PBE0-D3(BJ) gives gaseous BBr3(OMe2) a shortest B-Br distance, centre to ligand of 1.983 Å, an upper end of the range of central B to ligand Br distances of 1.997 Å, a B-O bond length (central atom to ligand) of 1.592 Å, an IAO net atomic charge on the central boron atom of 0.03 e and a Bader partial charge on the B centre of 1.67 e.

PBE0-D3(BJ) predicts that gaseous BBr3(NHMe2) has a shortest B-Br distance, centre to ligand of 1.992 Å, an upper end of the range of central B to ligand Br distances of 2.003 Å, a B-N bond length (central atom to ligand) of 1.615 Å, an IAO net atomic charge on the central boron atom of -0.01 e and a Bader partial charge on the B centre of 1.66 e.